First-principles data

DFT (PBEsol) predicts that Sn2Ta2O7 (space group C2/m) has an enthalpy of formation of -2.25 eV atom⁻¹.
PET-OMat-S (machine-learned potential) predicts that KAg3TiSe4 (space group P-43m) has an enthalpy of formation of -0.71 eV atom⁻¹.
SCAN predicts that BaMgSe₂ (space group P6₃/mmc) has an enthalpy of formation of -1.77 eV atom⁻¹.
HSE06 hybrid DFT gives LaPdGa2Si (space group I4mm) an enthalpy of formation of -0.87 eV atom⁻¹.
r2SCAN meta-GGA predicts that Fe3PbGe2 (space group P-6m2) has an enthalpy of formation of 0.17 eV atom⁻¹.
SCAN gives Be₂ZnCdTe₄ (space group Pc) (remark: doubtful: it includes the strain energy of another functional's geometry) an enthalpy of formation of -0.44 eV atom⁻¹.
TM gives Ti4S5 (space group I4/m) an enthalpy of formation of -1.48 eV atom⁻¹.
r2SCAN meta-GGA predicts that Cs₃KPb₄O₆ (space group R3) has an enthalpy of formation of -1.39 eV atom⁻¹.
PET-MAD-S 1.6 (machine-learned potential) gives CsRbSeF6 (space group P3m1) an enthalpy of formation of -2.42 eV atom⁻¹.
DFT (PBEsol) gives SrLaGa₂ (space group Amm2) an enthalpy of formation of -0.47 eV atom⁻¹.
PET-OMat-S (machine-learned potential) gives Co₈Sn (space group I4/mmm) an enthalpy of formation of 0.04 eV atom⁻¹.
DFT (PBEsol) gives LaRh2SiAs (space group I4mm) an enthalpy of formation of -1.05 eV atom⁻¹.
r2SCAN meta-GGA predicts that LaTeF (space group P6₃/mmc) has an enthalpy of formation of -3.06 eV atom⁻¹.
DFT (PBEsol) gives K₂LaRuO₆ (space group Fm-3m) an enthalpy of formation of -1.82 eV atom⁻¹.
r2SCAN meta-GGA predicts that Ba₂PtH₄ (space group I4/mmm) has an enthalpy of formation of -0.70 eV atom⁻¹.
r2SCAN meta-GGA gives Mg₂ScNbO₆ (space group Fm-3m) an enthalpy of formation of -2.64 eV atom⁻¹.